Computed values

compound  symmetry  theory  result
CaRhF7  P21  DFT (r2SCAN)  largest atomic moment 0.94 μB; magnetisation 0.00 T; lead of parallel spins over the best other order -3 meV per magnetic atom
Cu(NO3)2  C2/c  r2SCAN+rVV10  calculated band gap 1.63 eV